[GGA-PBEsol] CuMoTiHf in No. 216: lowest optical phonon at the zone centre (negative if imaginary) = 166.2 cm⁻¹, electron-phonon coupling constant λ = 0.356, electrons' mean free path at 300 K = 5.412 nm
[ωB97X] ZrAg3NaS4 in No. 215: calculated band gap = 6.84 eV
[mBJ] TiSiO4 (titanium orthosilicate) in No. 65: mean electron effective mass = 1.13 m_e
[SCAN0] Zn2CdSe3 in No. 156: calculated smallest direct gap = 2.750 eV
[LDA (VWN)] Sn2Rh in No. 225: calculated band gap = 0.00 eV; vs lab value: Sn2Rh (C16, I4/mcm): band gap = 0 eV (a metal, no gap)
[DFT-LDA] AlMoTi2N2 in No. 44, at a pressure of 12 GPa: density of states within about 0.2 eV of the Fermi level = 0.609 states/eV per atom
[LDA (VWN)] SnInAg in No. 186: density of states within about 0.2 eV of the Fermi level = 0.466 states/eV per atom
[r2SCAN meta-GGA] Sc2TeSe3 in P1, -1.5% biaxial strain in the (010) plane: longest distance from Se to its first shell of neighbours = 2.782 Å, strain normal to the (010) plane = 1.159 %
[GGA-PBEsol] Zr3MoCu2 in P4/mmm: bulk modulus = 135 GPa
[PET-OMAD-S (machine-learned potential)] HgPb4STe4 in No. 160: volume = 30.5 Å³/atom
[N12-SX] Al5CoLa in No. 123, at a pressure of 4.5 GPa: calculated band gap = 0.00 eV
[MACE-MPA-0 (machine-learned potential)] SnPdZr in No. 186: shear modulus (Hill average) = 48.03 GPa, Young's modulus (Hill average) = 124.3 GPa, elastic constant C11 = 210.3 GPa, elastic constant C12 = 120.4 GPa, elastic constant C13 = 72.18 GPa, elastic constant C33 = 88.44 GPa
[HSE06 hybrid DFT] Hf2SnSb3 in P-4m2, +0.75% biaxial strain in the (100) plane: lowest optical phonon at the zone centre (negative if imaginary) = 61.91 cm⁻¹
[GW (G0W0 from PBEsol)] ZnSiN2 (zinc silicon nitride) in No. 166: calculated band gap = 3.50 eV
[optB88-vdW] ordered HgS0.75Te0.25 in No. 31: volume = 28.0 Å³/atom
[vdW-DF2] Sn2ZnMgAs4 in No. 82: calculated band gap = 0.00 eV
[r2SCAN meta-GGA] TlYSSe in No. 187, under uniaxial strain of -1.2% in the [0001] direction: lattice constant a = 4.096 Å, lattice constant c = 15.12 Å, density = 6.111 g/cm³, mean distance to the nearest neighbour = 2.917 Å, shortest distance from Tl to its first shell of neighbours = 3.245 Å, longest distance from Tl to its first shell of neighbours = 3.290 Å
[HSE06+BSE] BaB2HfO6 in No. 148: binding energy of the lowest direct exciton = 1.023 eV, refractive index at 589 nm with excitons = 1.879
[r2SCAN meta-GGA] Zr2HfB6 in No. 191: formation energy = -1.07 eV/atom
[r2SCAN+SOC] Sc2CSb in P63/mmc, on the lattice of Ti2CSb: density of states within about 0.2 eV of the Fermi level = 0.238 states/eV per atom
[HSE06 hybrid DFT] AlAg2MgBa in No. 44: formation energy = -0.17 eV/atom
[HSE06 hybrid DFT] ZnTiF6 (zinc hexafluorotitanate) in No. 225, ε_biax = -1.5% in the (001) plane: calculated smallest direct gap = 6.575 eV
[WC] IrRu5CrTi in No. 38: calculated band gap = 0.00 eV
[MACE-MPA-0 (machine-learned potential)] Al3Ti6C2N in No. 8, ε_biax = +1.2% in the (010) plane (remark: without LO-TO splitting): highest zone-center phonon frequency = 632 cm-1
[revTPSS] LiMgN in No. 131: volume = 11.6 Å³/atom
[HSE06 hybrid DFT] Rb2PdOSe in Imm2: calculated band gap = 2.24 eV
[r2SCAN meta-GGA] fluorite-type platinum dialuminide: bulk modulus = 144 GPa
[HSE06 hybrid DFT] InAg3CaSr in No. 8: calculated band gap = 0.00 eV
[PET-MAD-S 1.6 (machine-learned potential)] AlGaIn2S4 in No. 82 (remark: without LO-TO splitting): highest zone-center phonon frequency = 441 cm-1
[DFT-LDA] Cs3NaS in Pm-3m, on the lattice of Cs3NaSe: calculated band gap = 0.30 eV
[GAM] CdHg4SeTe4 in No. 160, sheared by +3.6% between the [11-20] and [0001] axes: lowest optical phonon at the zone centre (negative if imaginary) = 14.93 cm⁻¹
[r2SCAN meta-GGA] Nb2S5 in No. 11 (remark: doubtful): hole mass (harmonic mean over directions) = 0.554 m_e